{"compound": "Ba₂LaRuO₆", "space_group": "P1̄, No. 2", "system": "Cs_Ba, 1/6 substitution", "method": "r²SCAN+D3(BJ)-ATM", "remark": "not the ground state", "net spin magnetic moment per cell [Bohr magnetons]": 8, "largest atomic spin magnetic moment [Bohr magnetons]": 1.670}
{"compound": "KCr₅Se₈", "space_group": "C2/m, No. 12", "system": "neutral V_Cr (site 2 of 3), periodic cell with 28 atoms", "method": "r²SCAN+rVV10", "remark": "doubtful: the moment doesn't fit the electron count, so bands are partly filled on this k-mesh", "net spin magnetic moment per cell [Bohr magnetons]": 24.22, "largest atomic spin magnetic moment [Bohr magnetons]": 3.072}
{"compound": "wurtz-stannite Li₂CdGeO₄", "system": "Ga_Ge, 1/4 substitution", "method": "r²SCAN", "net spin magnetic moment per cell [Bohr magnetons]": 1, "largest atomic spin magnetic moment [Bohr magnetons]": 0.428}
{"compound": "MgAl₄O₇", "space_group": "C2/c, No. 15", "system": "neutral V_Al (site 1 of 2), periodic cell with 48 atoms", "method": "r²SCAN+D3(BJ)-ATM", "net spin magnetic moment per cell [Bohr magnetons]": 3, "largest atomic spin magnetic moment [Bohr magnetons]": 0.802}
{"compound": "BaLa₂RuO₆", "space_group": "R3̄, No. 148", "system": "Hf_La, 1/8 substitution", "method": "PBEsol+SOC", "net spin magnetic moment per cell [Bohr magnetons]": 6.91, "largest atomic spin magnetic moment [Bohr magnetons]": 1.300, "maximum absolute site-resolved orbital moment m_orb [Bohr magnetons]": 0.074}
{"compound": "Li2O", "space_group": "Pnma", "system": "P substituting for O, 1 in 16", "method": "PBEsol+D3(BJ)", "net spin magnetic moment per cell [Bohr magnetons]": 1, "largest atomic spin magnetic moment [Bohr magnetons]": 0.250}
{"compound": "B1 plutonium monosulfide", "system": "Se_S, 1/16 substitution", "method": "HSE", "net spin magnetic moment per cell [Bohr magnetons]": 88.69, "largest atomic spin magnetic moment [Bohr magnetons]": 4.997}
{"compound": "trirutile magnesium tantalate", "system": "Mn_Mg, 1/4 substitution", "method": "r²SCAN", "net spin magnetic moment per cell [Bohr magnetons]": 5}
{"compound": "FeNi₃S₄", "space_group": "P4̄3m, No. 215", "system": "neutral V_Fe, periodic cell with 32 atoms", "method": "HSE", "remark": "doubtful", "net spin magnetic moment per cell [Bohr magnetons]": 4, "largest atomic spin magnetic moment [Bohr magnetons]": 3.036}
{"compound": "EuMoO₄Cl", "space_group": "C2/m, No. 12", "system": "neutral V_Eu, periodic cell with 28 atoms", "method": "TASK", "net spin magnetic moment per cell [Bohr magnetons]": 17, "largest atomic spin magnetic moment [Bohr magnetons]": 5.888}
{"compound": "Cs₂Hg₃I₈", "space_group": "Cm, No. 8", "system": "neutral V_I (site 2 of 5), periodic cell with 26 atoms", "method": "WC", "net spin magnetic moment per cell [Bohr magnetons]": 1, "largest atomic spin magnetic moment [Bohr magnetons]": 0.465}
{"compound": "wolframite-type magnesium tungsten oxide", "system": "Re_Mg, 1/4 substitution", "method": "vdW-DF-cx", "net spin magnetic moment per cell [Bohr magnetons]": 1, "largest atomic spin magnetic moment [Bohr magnetons]": 0.830}
{"compound": "iron trigallide", "space_group": "P4₂/mnm, No. 136", "system": "Au_Ga (2-fold site), 8.33% Au-doped", "method": "GGA-PBEsol", "remark": "doubtful: the moment doesn't fit the electron count, so bands are partly filled on this k-mesh", "net spin magnetic moment per cell [Bohr magnetons]": 1.791, "largest atomic spin magnetic moment [Bohr magnetons]": 0.945}
{"compound": "Ba₃CaFe₂O₉", "space_group": "P3̄m1, No. 164", "system": "Al_Fe, 1/4 substitution", "method": "r²SCAN", "remark": "doubtful: the moment doesn't fit the electron count, so bands are partly filled on this k-mesh", "net spin magnetic moment per cell [Bohr magnetons]": 1.974, "largest atomic spin magnetic moment [Bohr magnetons]": 2.406}
{"compound": "Ga₃Se₂S", "space_group": "P3m1, No. 156", "system": "P_Se (site 4 of 4), 1/12 substitution", "method": "LDA", "remark": "doubtful", "net spin magnetic moment per cell [Bohr magnetons]": 0.000, "largest atomic spin magnetic moment [Bohr magnetons]": 0.000}
{"compound": "Pt₃SnSeS₇", "space_group": "Cm, No. 8", "system": "Au_Pt (site 3 of 3), 8.33% Au-doped", "method": "r²SCAN+D3(BJ)", "net spin magnetic moment per cell [Bohr magnetons]": 1, "largest atomic spin magnetic moment [Bohr magnetons]": 0.223}
{"compound": "zircon-type ZrSiO₄", "system": "Sb_Si, 1/6 substitution", "method": "r²SCAN", "net spin magnetic moment per cell [Bohr magnetons]": 1, "largest atomic spin magnetic moment [Bohr magnetons]": 0.135}
{"compound": "α-SrCN2", "space_group": "Pnma", "system": "Se substituting for N (site 1 of 2), 1 in 16", "method": "WC", "net spin magnetic moment per cell [Bohr magnetons]": 1, "largest atomic spin magnetic moment [Bohr magnetons]": 0.398}
{"compound": "K7NbAs4", "space_group": "Pmn21", "system": "neutral K vacancy (3-fold site), 24-atom cell", "method": "r²SCAN", "net spin magnetic moment per cell [Bohr magnetons]": 1, "largest atomic spin magnetic moment [Bohr magnetons]": 0.177}
{"compound": "Cu₂CoCrO₄", "space_group": "C2/m, No. 12", "system": "Cr-site vanadium, 1/4 substitution", "method": "r²SCAN+rVV10", "net spin magnetic moment per cell [Bohr magnetons]": 3, "largest atomic spin magnetic moment [Bohr magnetons]": 2.508}
{"compound": "Rb2PdF2Cl2", "space_group": "Cmmm", "system": "neutral Pd interstitial, 28-atom cell", "method": "r²SCAN", "remark": "doubtful: the moment doesn't fit the electron count, so bands are partly filled on this k-mesh", "net spin magnetic moment per cell [Bohr magnetons]": 0.667, "largest atomic spin magnetic moment [Bohr magnetons]": 0.320}
{"compound": "ferroelectric lithium tantalate", "space_group": "R3c, No. 161", "system": "Nb_Li, 1/8 substitution", "method": "r²SCAN+D3(BJ)", "net spin magnetic moment per cell [Bohr magnetons]": 2, "largest atomic spin magnetic moment [Bohr magnetons]": 0.879}
{"compound": "antiperovskite Ti₃InN", "system": "Fe_In, 1/8 substitution", "method": "SOGGA", "remark": "doubtful: the moment doesn't fit the electron count, so bands are partly filled on this k-mesh", "net spin magnetic moment per cell [Bohr magnetons]": 3.222, "largest atomic spin magnetic moment [Bohr magnetons]": 2.146}
{"compound": "stannite CZGS", "space_group": "I4̄2m, No. 121", "system": "Co_Zn, 1/4 substitution", "method": "MS0", "net spin magnetic moment per cell [Bohr magnetons]": 2.999, "largest atomic spin magnetic moment [Bohr magnetons]": 2.403}
{"compound": "hexagonal gallium sesquisulfide", "space_group": "P6₁, No. 169", "system": "Se_Ga (site 1 of 2), 1/12 substitution", "method": "GGA-PBEsol", "net spin magnetic moment per cell [Bohr magnetons]": 1, "largest atomic spin magnetic moment [Bohr magnetons]": 0.223}
{"compound": "Ga₂Se₂Te", "space_group": "I4₁md, No. 109", "system": "Sb_Te, 1/6 substitution", "method": "r²SCAN", "net spin magnetic moment per cell [Bohr magnetons]": 1, "largest atomic spin magnetic moment [Bohr magnetons]": 0.378}
{"compound": "SrLaAuSTe₂", "space_group": "Cmcm, No. 63", "system": "neutral La_Au, periodic cell with 36 atoms", "method": "AM05", "remark": "doubtful: the moment doesn't fit the electron count, so bands are partly filled on this k-mesh", "net spin magnetic moment per cell [Bohr magnetons]": 1.222, "largest atomic spin magnetic moment [Bohr magnetons]": 0.422}
{"compound": "PtNi₃O₆", "space_group": "R3, No. 146", "system": "neutral Pt_Ni (site 3 of 3), periodic cell with 40 atoms", "method": "HLE16", "net spin magnetic moment per cell [Bohr magnetons]": 0.004, "largest atomic spin magnetic moment [Bohr magnetons]": 1.415}
{"compound": "Ir₂InO₆", "space_group": "P3̄1m, No. 162", "system": "neutral V_O, periodic cell with 27 atoms", "method": "HSEsol", "net spin magnetic moment per cell [Bohr magnetons]": 3, "largest atomic spin magnetic moment [Bohr magnetons]": 0.475}
{"compound": "Rb₂Li₂ZrTe₄", "space_group": "C2, No. 5", "system": "neutral Zr_Li (site 2 of 2), periodic cell with 36 atoms", "method": "r²SCAN", "net spin magnetic moment per cell [Bohr magnetons]": 1, "largest atomic spin magnetic moment [Bohr magnetons]": 0.227}
{"compound": "post-perovskite magnesium metagermanate", "space_group": "Cmcm, No. 63", "system": "Ta_Mg, 1/6 substitution", "method": "TASK", "net spin magnetic moment per cell [Bohr magnetons]": 1, "largest atomic spin magnetic moment [Bohr magnetons]": 0.342}
{"compound": "Ca₇CuPt₂O₁₂", "space_group": "C2, No. 5", "system": "H_O (site 3 of 6), 1/24 substitution", "method": "AK13", "net spin magnetic moment per cell [Bohr magnetons]": 1, "largest atomic spin magnetic moment [Bohr magnetons]": 0.560}